## amorphous form of InGaZnO4, O atom (bonded to 1 In, 1 Ga and 2 Zn; 3.69 Å from the defect) at an O vacancy holding two H (charge +2; as one H on metal and a hydroxyl; the missing O was bonded to 2 In and 1 Ga; nearest metals Ga at 1.8 Å, In at 2.1 Å, In at 3.0 Å, Ga at 3.7 Å and Ga at 3.7 Å)
DFT-r2SCAN results
remark: not checked against measurements; a learned potential made the glass; without the cell's charged background, about 0.2 eV higher per unit of positive charge; with the core hole its sign may differ
initial-state O 1s core-level shift (CLS) from the mean O binding energy in the defect-free film: 0.41 eV
initial-state ΔBE(O 1s) vs. the same atom without the defect: 0.15 eV